Computed values

At the r²SCAN+rVV10 level, ZrO2 in the antipolar Pbca structure with a cation-site Ge doping level of 6.25% (clamped to the polar phase's (111) plane at +3% biaxial strain, in its own lowest orientation, one quasi-random Zr30Ge2O64 cell) shows a volume per cation site of 34.72 Å³ and a (σ_xx + σ_yy)/2 with z along the plane normal, tensile positive of 9.7 GPa.
At the ωB97X-D3(BJ) level, the transition state of the gas-phase reaction Hf(CH3O)3Cp + cyclo[NHSiH2NHSiH2] → Hf(NHSiH2NHSiH2(cyclo[CHCHCHCHCH]))(CH3O)3 (singlet path; second reactant: a molecular model of a silazane ring of two Si; surface modeled: silicon nitride) (remark: another of the model's groups binds in the highest saddle, which may lie too low) shows a bond order (Mayer) of the additional C···Si bonding interaction between the reactants of 0.36 and a Hirshfeld group charge Q of the atoms originating from the first reactant of 0.00 e.
At the PBE0-D3(BJ) level, the gas-phase reaction Zn(NMe2)2 + H2S → Zn(NMe2)(SH) + HNMe2 shows a size of the imaginary frequency along the reaction coordinate at the transition state of 82 cm-1, an interatomic distance between sulfur and hydrogen in the transition state, for the bond that breaks of 1.420 angstrom, an interatomic distance between zinc and nitrogen in the transition state, for the bond that breaks of 1.860 angstrom, a length of the incipient N-H bond at the first-order saddle point of 1.750 angstrom and a length of the incipient Zn-S bond at the first-order saddle point of 2.927 angstrom.
At the transition-state theory on rev-vdW-DF2//r²SCAN+rVV10 level, the reaction GeCl4 → GeCl3* + Cl* on H/Ge(100)-(2×1) at one H per dimer atom (1.28 nm² cell, gas at 10 Pa) (remark: this method missed its lab check on sticking probabilities; from a constrained structure, not a true saddle; the product can fall back, so it assumes a further step that takes 1 s; with estimated vibrations) shows a log10 of the site-normalized net reaction rate in s⁻¹ at 150 °C, with competing channels neglected of -6.1, a log10 of the site-normalized net reaction rate in s⁻¹ at 250 °C, with competing channels neglected of -5.7, a log10 of the site-normalized net reaction rate in s⁻¹ at 350 °C, with competing channels neglected of -6.6 and a log10 of the site-normalized net reaction rate in s⁻¹ at 450 °C, with competing channels neglected of -7.3.
At the HSE06 hybrid DFT level, a pair made of gallium on the silicon site and a silicon vacancy in zinc-blende SiGe [F-43m] (an ordered alloy, net spin 1 μB at charge -2 and 0 μB at charge -3) (remark: the same atoms are lower as another defect; the pair isn't bound at some charges; such barriers missed their lab check, and real ones can be far lower) shows an electron capture barrier E_b (classical, CCD, initial charge state q = -2) of 0.01 eV, a nonradiative electron capture barrier in the Marcus approximation, charge state -2 before capture of 0.01 eV and a nonradiative hole capture barrier in the Marcus approximation, charge state -3 before capture of 1.41 eV.
According to r2SCAN meta-GGA, a Zn atom (bonded to 3 O and 1 H; to 4 O without the defect; 1.73 Å from the defect) at an O vacancy holding one H (charge +1; as H on metal; the missing O was bonded to 2 Ga and 1 Zn; nearest metals Ga at 1.7 Å, Zn at 1.8 Å, Ga at 2.8 Å, Zn at 3.4 Å and Ga at 3.7 Å) in amorphous InGaZnO4 with a low mass density of 5.24 g cm⁻³ (remark: such values missed their lab check; a learned potential made the glass; the structure isn't a minimum in HSE06; includes a lasting rearrangement of the glass) has a ⁶⁷Zn NMR quadrupolar coupling parameter C_Q of 29.0 MHz and an EFG asymmetry parameter η of 0.25.
According to RPBE on rescaled r²SCAN geometries, a self-supporting film (orientation (110), thickness 2.83 nm) of CuAl2 [I4/mcm] (27 atomic layers, both faces Al-terminated and cut 0.77 Å above the next Cu layer, 300 K, current along [1-1-1]) (remark: not checked against measurements) has a conductance per unit width in the ballistic limit (Fermi energy shifted by -0.2 eV) of 31.9 G₀/nm, a conductance per unit width in the ballistic limit (Fermi energy shifted by -0.1 eV) of 32.0 G₀/nm, a conductance per unit width in the ballistic limit (Fermi energy shifted by +0.1 eV) of 31.3 G₀/nm and a conductance per unit width in the ballistic limit (Fermi energy shifted by +0.2 eV) of 30.2 G₀/nm.
At the ωB97M-V//ωB97X-D3(BJ) level, the gas-phase dissociation SiF(NMe2)3 → SiF(NMe2)2 + NMe2 (remark: not checked against measurements) shows a dissociation energy at 0 K of 4.43 eV.
At the r²SCAN on r²SCAN+rVV10 geometries level, a free-standing wurtzite (P6_3mc) ZnO(0001) slab with 6 cation layers (bare, faces named by its polarization as cut) (remark: not checked against measurements; the film left that phase as it relaxed, and what it became depends on the search) shows a surface excess energy per unit area relative to the parent crystal, averaged over both sides of 1.732 J/m^2, a total energy minus that of bulk wurtzite (B4, P63mc) of 325.8 meV per cation and a vacuum level (VL) offset of the +P face with respect to the −P face of 0.00 eV.
At the optB88-vdW//rev-vdW-DF2 level, Mo(C6H6)2 on the (110) surface of molybdenum precovered with 4.6 NH species per nm² (1.75 nm² cell) (remark: the same calculation in rev-vdW-DF2 missed its lab check on clean surfaces) shows an adsorption energy, with more negative values meaning stronger binding of -1.31 eV and a ΔΔE_ads vs. clean surface (positive = weaker binding) of 0.57 eV.
At the HSE06+rVV10 on r²SCAN+rVV10 geometries level, one Pd atom on a substrate-free 1H-MoS2 single layer with an isolated S vacancy in the upper atomic plane of S (where it lands from above, in a periodic sheet of 80 atoms) shows a HOMO energy referenced to vacuum at the atom-bearing face of -6.30 eV and an E_LUMO vs. vacuum level on the side with the atom of -4.31 eV.
According to r2SCAN meta-GGA, B at the (21-31) twin interface of hcp Ru (one solute atom per 0.93 nm²) (remark: only its sign was checked against measurements; the host has moments that may be an artifact) has a ΔW_sep per solute atom (Rice-Wang), as-cleaved solute site, negative for embrittlement of 0.47 eV and a change in ideal work of separation per area, solute remaining where cleavage leaves it of 0.08 J/m^2.
At the HSE06 hybrid DFT level, V_O near the a-Al2O3/a-InGaZnO4 interface (0.2 Å into the amorphous InGaZnO4 from interface 1, at a site bonded to 1 Al + 1 Ga + 1 Zn, Fermi level at the VBM of amorphous InGaZnO4, against O2 molecules) (remark: one site in one model; a lower structure may be missing; not checked against measurements) shows a ΔH_f (q = +2) of -1.84 eV.
According to B3LYP-D4/C-PCM with no outer waters, aqueous C7H5N2⁻ (singlet; ligand, in any protonation state: benzimidazole) has a highest vibrational wavenumber in the harmonic approximation of 3183 cm-1.
At the ωB97M-V//ωB97X-D3(BJ) level, the gas-phase dissociation GeHBr → GeH + Br (remark: not checked against measurements) shows a dissociation energy at 0 K of 3.37 eV.
At the LAK + Boltzmann transport with a constant mean free path level, Ni2Zn3Ge [Fd-3m] (r2SCAN structure) (remark: the same calculation in r2SCAN missed its lab check) shows an ordinary R_H (295 K, B → 0) of 2.32 ×10⁻¹⁰ m³/C.
At the CCSD(T)//PBE0-D3(BJ) level, the gas-phase reaction ZnMe(NiPr2) → ZnMe + NiPr2 (remark: not checked against measurements) shows a BDE at 298 K of 326.0 kJ mol⁻¹.
According to r2SCAN meta-GGA, a Ga atom (bonded to 5 O at 1.87 to 2.02 Å) in amorphous In-Ga-Zn-O (In:Ga:Zn = 1:2:1) (defect-free, quenched sample 4) (remark: such values missed their lab check; a learned potential made the glass) has a C_Q(⁷¹Ga) of 11.9 MHz and an EFG asymmetry parameter η of 0.66.
According to scalar-relativistic PBE0, the In–Cs pair (neutral atoms, isolated) (lowest electronic state found, relative to the separate atoms) (remark: not checked against measurements) has a pair interaction energy at an interatomic distance of 0.8 Å of 760.2 eV, a pair interaction energy at an interatomic distance of 0.9 Å of 483.4 eV, a pair interaction energy at an interatomic distance of 1 Å of 308.3 eV, a pair interaction energy at an interatomic distance of 1.1 Å of 200.4 eV, a pair interaction energy at an interatomic distance of 1.2 Å of 133.6 eV and a pair interaction energy at an interatomic distance of 1.3 Å of 91.35 eV.
According to r²SCAN+rVV10, one H2 molecule in vitreous Si2N2O (at one cell's bottleneck, in a ring of 6 Si, 2 N and 4 O atoms, centred 1.97 Å from the nearest atom of the undisturbed glass, closest contact H to O 2.13 Å) (remark: not checked against measurements; a learned potential made the glass) has a permeation barrier (highest point on the lowest-barrier path through the glass, relative to the free gas) of 1.06 eV, a diffusion energy barrier ΔE_diff (top of the easiest pathway through the glass, with the lowest-energy site as zero) of 1.25 eV and a ZPE correction to the activation energy of permeation of 0.18 eV.
According to r²SCAN-D4//PBE0-D3(BJ), the gas-phase reaction SiCl2(CH3)2 → C2H6 + SiCl2 (remark: not checked against measurements) has a ΔH_r(T = 298 K) of 229.2 kJ mol⁻¹.
According to DD-PBE0 on HSE06 geometries, Au on Si's site next to C on Si's site in diamond cubic Si [Fd-3m] (charge -1, spin 1, about C3v symmetry, nucleus: Si with 3 Si at 2.35 Å and 1 Au at 2.47 Å, 2.47 Å from the atom with the most spin, mean of 3 alike) (remark: the isotropic part lacks core polarization) has an isotropic part of the ²⁹Si hyperfine tensor of -82.7 MHz and an anisotropic HF interaction constant b for ²⁹Si (defined by A∥ = a + 2b) of -13.3 MHz.
At the PBEsol on r²SCAN geometries level, Ta on Al's site in Al3Sc [Pm-3m] (remark: not checked against measurements) shows a solution energy of Ta relative to bulk Ta and bulk Al of 1.28 eV.
According to r²SCAN+rVV10, a Cl atom (in Cl2HSi; bonded to Si, and to Zr of the surface) of reacted SiHCl3 (split into Cl2HSi (on O and Zr) and Cl (on Zr)) on hydroxylated monoclinic ZrO2 (-111) facet with 4.5 μ-OH groups per nm² (coverage 0.75 per nm²) (remark: other products may be lower) has a d_Cl-Si of 2.21 angstrom, a Cl–Zr bond length to the surface of 2.83 angstrom and a height h above the top non-H atom of the adsorbate-free slab of 1.1 angstrom.
At the r²SCAN with semicore states level, a Ga atom (bonded to 5 O at 1.90 to 1.95 Å) in amorphous oxide of In and Ga in the atomic ratio 1:5 (defect-free, quenched sample 1) (remark: such values missed their lab check; a learned potential made the glass) shows a C_Q(⁷¹Ga) of 14.7 MHz.
According to PBEsol (partly with r²SCAN force constants) + T-matrix and Boltzmann transport, tin on the phosphorus site in InP (charge -1, no free-carrier scattering) (remark: the same calculation in r2SCAN missed its lab check on dopants that give free carriers; the defect's scattering is probably a little low) has a lattice thermal conductivity at 300 K for a defect concentration of 1 × 10¹⁷ cm⁻³ of 50.7 W/mK, a κ_lat(300 K) at a defect concentration of 1×10¹⁸ cm⁻³ of 47.7 W/mK, a lattice thermal conductivity at 300 K for a defect concentration of 1 × 10¹⁹ cm⁻³ of 36.3 W/mK, a lattice heat conductivity for 1 × 10²⁰ defects per cubic centimetre at 300 K of 20.9 W/mK and a 300 K lattice thermal conductivity at a defect density of 1E21 cm-3 of 10.4 W/mK.
At the r²SCAN+rVV10//rev-vdW-DF2 level, scission of chemisorbed CNH2 into adsorbed CNH and adsorbed H on CsCl-type RuSi(110) with Ru/Si termination (remark: the same calculation in rev-vdW-DF2 missed its lab check) shows an activation barrier relative to the adsorbed reactant of 1.39 eV.
At the harmonic transition-state theory on optB88-vdW//rev-vdW-DF2 level, O2* → 2 O* on CH2CHCH2-precovered Ir(111) (1.9 CH2CHCH2/nm²) (1.03 nm² cell) (remark: the same calculation in rev-vdW-DF2 missed its lab check on clean surfaces' barriers; any barrier to entering the layer is left out) shows a log10 γ (reaction probability per gas-phase collision with the surface, no blocking by the layer, 300 °C) of 0.0.
According to ωB97X-D3(BJ), the reactant complex (RC) of WF6(g) + Si(NH2)4(g) → W(NHSi(NH2)3)F5(g) + HF(g) (singlet; second reactant: a molecular model of an amino group; surface modeled: silicon nitride) has a H–F separation for the bond created by the reaction of 2.29 angstrom and a Mayer bond index of the H-F bond that the reaction creates of 0.00.
At the rev-vdW-DF2 level, an ordered monolayer of C6H6O (R-OH → RO* + H*, R = phenyl, H* on a surface anion) on bare α-Al2O3(0001) slab (3.41 molecules per nm², 2 per cell) (remark: this kind of calculation missed its lab check; such changes were mostly too negative) shows a work function change upon coating (vacuum level shift, no band bending) of 0.09 eV.
At the HSE06 on r²SCAN geometries level, an O atom (neighbours Zn at 1.98 Å (which has 4 O), In at 2.06 Å (4 O), In at 2.18 Å (6 O), In at 2.20 Å (6 O); 3.22 Å from the defect) at an O vacancy (charge +1; the missing O was bonded to 3 In and 1 Zn; nearest metals Zn at 2.0 Å, In at 2.1 Å, In at 2.5 Å, In at 3.0 Å and Zn at 3.6 Å) in amorphous In-Ga-Zn oxide (In:Ga:Zn = 4:2:3) (remark: not checked against measurements; a learned potential made the glass; it may ionize in a larger cell; this form is never the stable one in HSE06) shows an oxygen-17 isotropic hyperfine coupling (HFC) of -39.1 MHz, a smallest-magnitude principal component of the oxygen-17 hyperfine interaction of -31.9 MHz, an oxygen-17 principal hyperfine parameter A of intermediate magnitude of -32.0 MHz and a largest-magnitude principal value of the ¹⁷O hyperfine tensor of -53.4 MHz.
At the rev-vdW-DF2 level, an ordered monolayer of the carboxylic acid C9H18O2 (R-COOH → RCOO* + ½ H2, R = octyl) on adsorbate-free Cu(100) surface (5.26 molecules per nm², 2 per cell) (remark: this kind of calculation missed its lab check; such changes were mostly too negative) shows a work function shift relative to the uncoated surface of -0.82 eV.